Formula & System & Theory & Remark & ⁷⁵As isotropic hfcc [MHz] & ⁷⁵As anisotropic hyperfine constant b (A∥ = a + 2b) [MHz] \\
\hline
GaAs & Cr dopant on a Ga site, charge -1, spin 2, about Cs symmetry, nucleus: As with 3 Ga at 2.41 to 2.44 Å and 1 Cr at 2.49 Å, 2.49 Å from the atom with the most spin, mean of 2 alike & DD-PBE0 on HSE06 geometries & the isotropic part lacks core polarization & -22.1 & -4.04 \\